{"compound": "B₇N₅P₂", "space_group": "R3m", "method": "HSE12s", "density of states within about 0.4 eV of the Fermi level [states/eV per atom]": 0.035}
{"compound": "hafnium zirconium vanadium selenide (Hf₂ZrV₂Se₁₀)", "space_group": "C2/m", "method": "HSE06+D3(BJ)", "density of states within about 0.4 eV of the Fermi level [states/eV per atom]": 0.228, "spin polarisation near the Fermi level [%]": 38.89, "largest spin moment on one atom [μB]": 1.675}